Calculated properties

Q: What does DFT-HSE06 give for V_O defect in the interface region of Al2SiO5 on GaN(0001) (1.1 Å into amorphous Al2SiO5 from interface 2 (N face, (000-1), of GaN)) (remark: one site in one model; shallow levels aren't counted; a lower structure may be missing)?
A: The thermodynamically stable charge state for EF at the GaN valence band maximum is 2 e and the stable charge state at the CBM of GaN is 0.00 e.

Task: estimate the r²SCAN+rVV10 result for SF6 on a fluorinated bixbyite Y2O3(111) slab with 3.1 F in bridging sites per nm² (molecular adsorption, coverage 0.52 nm⁻²).
Answer: Bader charge on the adsorbate (net, positive for electron loss) -0.03 e and VL shift upon adsorption -0.24 eV

Q: What does r²SCAN on r²SCAN+rVV10 geometries give for an S atom (bonded to 4 W of the surface) of reacted SF4 (split into S (on W) and 4 × F (on W)) on bare W(110) (coverage 0.88 per nm²) (remark: other products may be lower)?
A: The ground-state Bader charge of S is -0.88 e, the Bader charge on S in the core-hole state, including the charge of the hole is -0.66 e and the increase in the adsorbate's Bader electron population with the core hole (an overestimate of the charge transfer) is 0.79.

Task: estimate the PBEsol on r²SCAN geometries result for an extra Ta atom in organosilicate glass (SiCOH) with CH2 as a quarter of its bridges (net charge 0, mean of per-cell minimum-energy sites) (remark: not checked against measurements; the glass is a bond-switching model).
Answer: formation energy in the Ta-rich limit (bulk Ta reference) 4.17 eV and solution energy (atomic Ta reference) -4.77 eV

Task: estimate the rev-vdW-DF2 result for AlClI2* → AlClI* + I*, Al/Cu-terminated η2-CuAl(001), axes b < c < a.
Answer: dTS(Al-I), breaking bond 3.92 angstrom, ν_imag of the transition state (magnitude, slab frozen) 23 cm⁻¹, net Bader charge of the adsorbate at the transition state -0.55 e and E_ZPE(TS) − E_ZPE(IS) -0.01 eV

Task: estimate the r²SCAN+rVV10 result for the reaction I(g) → I(surface) on I-covered Ir(100) at a coverage of 13.6 I atoms/nm², starting from the clean surface (surface unit cell of 1.18 nm²) (remark: this method missed its lab check; a rebuilt layer, which a real surface needn't reach).
Answer: average reaction energy from zero to this coverage -2.32 eV

Q: What does vdW-DF2 give for MoO2Cl2(ads) on clean Ni(100) (molecular adsorption, coverage 1.04 nm⁻²) (remark: at best metastable, as a reacted form is lower in r2SCAN+rVV10)?
A: The shortest Mo_ads–Ni_surf bond distance is 2.58 angstrom.

Task: estimate the DFT-HSE06 result for Hf on Si's site next to Sn on Si's site in α-quartz SiO2 in P3221 (charge -1, spin 1/2, about C1 symmetry, nucleus: Hf with 4 O at 1.87 to 1.94 Å, part of the defect, 3.49 Å from the atom with the most spin) (remark: a lower, rearranged state exists).
Answer: spin density integrated over the atom's Voronoi cell 0.002 electrons and Nd↑ − Nd↓ in the atom's PAW sphere 0.001 electrons

Task: estimate the DFT-r2SCAN result for an O atom (bonded to 3 In and 1 Zn; 3.16 Å from the defect) at an O vacancy holding one H (charge +1; as H on metal; the missing O was bonded to 2 In and 1 Zn; nearest metals In at 2.0 Å, Zn at 2.1 Å, In at 2.1 Å, Zn at 2.9 Å and Ga at 3.6 Å) in amorphous indium gallium zinc oxide with an atomic ratio of In:Ga:Zn = 2:1:2 (remark: not checked against measurements; a learned potential made the glass; without the cell's charged background, about 0.2 eV higher per unit of positive charge; with the core hole its sign may differ).
Answer: ΔEB(O 1s, initial state) with respect to the pristine-film O average 0.07 eV and change in the atom's initial-state O 1s binding energy on introducing the defect 0.17 eV

Q: What does r²SCAN molecular dynamics give for a recoiling Te atom in Sb2Te3 (tetradymite structure, bonded to 3 Sb, 140-atom cell at 0 K, at r2SCAN+rVV10's lattice) (remark: not checked against measurements; the damage lies in a narrow window, as a stronger kick left none)?
A: The minimum Ed over 12 tried directions, any surviving damage is 7.93 eV.

Task: estimate the r²SCAN+rVV10 result for a free-standing (101) slab of polar orthorhombic (Pca21) HfO2 with 8 cation layers (polar direction [001], 1×2 periodicity, adsorbed F⁻ (positive face) and F substituting for lattice O (negative face), each at 1 per 73 Å² cell) (remark: not checked against measurements; includes the effect of the field from its faces' net charge; the bare film is only metastable).
Answer: energy change relative to the clean slab per surface charge pair added, with HF uptake and H2O release (negative if favourable) -5.072 eV

Q: What does r²SCAN molecular dynamics give for the recoil ejection of TiCl2 from the surface of initially bare TiN(100), then modified (N replaced by 3 Cl: 2.8 per nm²) (kick along the outward normal to the group TiCl2 as a whole with ligands that it shared with its neighbours, which has 3 Ti-N and 5 Cl-Ti bonds to the surface and whose Ti lies 2.69 Å below the highest atom, 0.71 nm² cell at 0 K, one trajectory after a recoil of 11.29 eV)?
A: The restoring force on TiCl2 at 133.52 fs is 0.61 eV/Å, the restoring force on TiCl2 at 161.01 fs is 0.87 eV/Å, the restoring force on TiCl2 at 191.89 fs is 0.75 eV/Å, the restoring force on TiCl2 at 227.66 fs is 0.69 eV/Å, the restoring force on TiCl2 at 269.77 fs is 0.65 eV/Å and the restoring force on TiCl2 at 320.02 fs is 0.20 eV/Å.

Task: estimate the DD-PBE0 on HSE06 geometries result for Li_{Al} in aluminum nitride (charge -1, spin 1/2, about C3v symmetry, nucleus: N with 3 Al at 1.82 to 1.85 Å and 1 Li at 1.95 Å, 3.34 Å from the atom with the most spin, mean of 3 alike) (remark: the sign means little, as η is near 1).
Answer: ¹⁴N quadrupole coupling constant e²qQ/h -0.59 MHz

Q: What does PBE0-D3(BJ)//ωB97X-D3(BJ) give for the gas-phase protolysis Rh(CH2CHCHCH2)Cp + CH3OH → Rh(CH2CHCHCH2)(CH3O) + CpH (remark: the same calculation in ωB97M-V missed its lab check on activation energies; the saddle lies below the separated products)?
A: The H(TS) − H(separated reactants) at 298 K on the singlet (S = 0) surface is 123.4 kJ/mol.

Task: estimate the result of a mean-field microkinetic model on r²SCAN+rVV10//rev-vdW-DF2 (worse than guessing on published processes) for thermal ALD of Rh on Rh(100) from Rh(acac)(CO)2, then O2 (doses: 10 Pa for 2 s then 100 Pa for 10 s, with 5 s purges, acac: acetylacetonate) (remark: this model missed its lab check; the model has no sink for the precursor's carbon, so any that stays limits growth; saturation is unsure, as dense layers rebuild the surface; no growth of Rh, with solid RhO2 favoured; that may be false, as this functional puts deposition too far uphill; a gap in growth may be false, as a full layer can jam in the model).
Answer: net areal density of Rh atoms added per cycle at 100 °C 0.00 atoms/nm²

Task: estimate the HISS result for a Ge dangling bond (backed by two O and one Ge) with B in place of the Ge near the interface of GeO2 on Ge(001) (model 2) (1.2 Å into the amorphous GeO2 from interface 1) (remark: one site in one model; shallow levels aren't counted).
Answer: stable charge state throughout the Ge band gap 0.00 e

Task: estimate the r²SCAN+rVV10 result for a top Cu atom (originally bonded to 4 Cl) carrying 1 Me2amd (the surface has 1 Cl fewer; Me2amd = N,N'-dimethylacetamidinate) on CuCl2(001) slab (surface unit cell of 1.67 nm²) (remark: a ligand is more a radical than an anion; a lower magnetic state may exist).
Answer: Cu Bader charge 1.01 e, summed ligand Bader charge -0.17 e, outward displacement of the Cu atom 1.63 angstrom, d_min(Cu–surface) 2.34 angstrom and number of bonds still linking the Cu atom to the surface 3

Q: What does ωB97M-V//ωB97X-D3(BJ) give for the gas-phase ion-pair formation e⁻ + NiH(iPr-amd) → NiH⁻ + iPr-amd⁺ (rearranged) + e⁻ (iPr-amd: N,N'-diisopropylacetamidinato) (remark: not checked against measurements; a ground state's spin is unsure)?
A: The thermodynamic threshold energy at 0 K is 8.12 eV.

Task: estimate the r²SCAN+rVV10 result for SiMe3(NMe2) adsorbed on fluorinated anatase TiO2(001), with 4.7 terminal F per nm² (molecular adsorption, coverage 0.78 nm⁻²) (remark: the real surface's reconstruction is left out).
Answer: E_def(surface) 0.92 eV, ΔE_def of the adsorbate 0.31 eV, ΔE_int of the deformed adsorbate and slab -2.58 eV and Ec^nl contribution to E_ads -0.63 eV

Q: What does rev-vdW-DF2 give for cyclo[CCCHCHCHCH] adsorbed on Si-terminated tetragonal WSi2(112) precovered with 14.5 Si per nm² (1.24 nm² surface supercell) (remark: this method missed its lab check on clean surfaces; the surface itself rearranges; an adsorbed state may be short-lived; the search may have missed a lower arrangement of the layer)?
A: The reaction energy of formation from gaseous CH4 and gaseous H2 is 5.49 eV and the change in adsorbate binding energy from the clean surface (positive = weakened, negative = strengthened) is -0.90 eV.

Task: estimate the r²SCAN ΔSCF on r²SCAN+rVV10 geometries result for a Si atom (in C6H15O3Si; bonded to 3 O, and to F of the surface) of reacted Si(OEt)4 (split into C6H15FO3Si (with F from the slab, with no bond to the surface) and C2H5O (on Si)) on Si(100)-(2×1) with two F atoms per dimer, one at each end (adsorbed at an areal density of 0.85/nm²) (remark: its lab check passed, but had no case like this; other products may be lower).
Answer: Si 2p3/2 binding energy (referenced to the vacuum level of the adsorbate-free surface, calibrated to one measured line) 108.12 eV, Si 2p3/2 chemical shift referenced to the substrate's own Si 2p3/2 line 2.58 eV, Si 2p3/2 BE shift from the substrate line (initial-state part only) 0.06 eV and final-state relaxation term in BE(Si 2p3/2) − BE(substrate Si 2p3/2) 2.52 eV

Task: estimate the DFT-HSE06 result for Ga vacancy near the pseudomorphic Al0.25Ga0.75N/GaN(0001) interface (1.6 Å into GaN from interface 2, N-polarity (000-1) face of GaN touching Al0.25Ga0.75N, 4 bonds to N) (remark: one site in one model; shallow levels aren't counted; the defect moves or rebonds away from this site).
Answer: thermodynamically stable charge state for EF at the GaN valence band maximum 4 e and stable charge state at the CBM of GaN -3 e

Q: What does PBE0-D3(BJ)/SMD//B3LYP-D4 give for OH⁻ attack on a MoO2(OH)-OMoO2OH cluster representing MoO3 with Mo–O bond rupture in aqueous medium (2 additional explicit water molecules, 1 M etchant, hydrolysis) (remark: this method missed its lab check; includes the metal's uptake of water; the metal may hold too few waters; forms with a further bridge, which can be much lower, were left out)?
A: The ΔGRC relative to isolated reactants (T = 25 °C) is -117.0 kJ/mol, the G(TS) − ΣG(isolated reactants) for Mo–O bond cleavage at 25 °C is -79.5 kJ/mol and the free energy of the product complex with respect to the isolated reactants at 25 °C is -95.9 kJ/mol.

Q: What does DFT-r2SCAN give for an In atom (with a share of the trapped electrons; neighbours O at 2.13, 2.17, 2.18 and 2.25 Å; nearest metal In at 3.07 Å; 1.74 Å from the defect) at an O vacancy (charge 0; the missing O was bonded to 4 In; nearest metals In at 1.7 Å, In at 2.2 Å, In at 2.4 Å, In at 2.8 Å and In at 3.3 Å) in amorphous ternary oxide containing indium and gallium in a mole ratio of 3 to 1 (remark: not checked against measurements; a learned potential made the glass; it may ionize in a larger cell; with the core hole its sign may differ)?
A: The ΔEB(In 1s, initial state) with respect to the pristine-film In average is 0.43 eV and the change in the atom's initial-state In 1s binding energy on introducing the defect is 0.38 eV.